rev-vdW-DF2 predicts that the band of the antisymmetric deformation of CH3 bonded to Si (6 modes per cell) at the reacting site before the step O-SiMe3* + AlMe3 → O-AlMe2* + SiMe4 (earlier: SiMe3(NMe2) binds at O-H and loses NMe2 as HNMe2) on low-cristobalite SiO2(101) (single-silanol coverage: 4.9 nm⁻²) (1.6 nm² supercell) (remark: such values missed their lab check in r2SCAN+rVV10) has an ω_harm (intensity-weighted mean) of 1414 cm⁻¹.